## Rb2NaHoF6 (Fm-3m), K substituting for Rb, 1 in 6
r2SCAN results
remark: doubtful: the cell isn't fully relaxed
substitution energy: 1.34 eV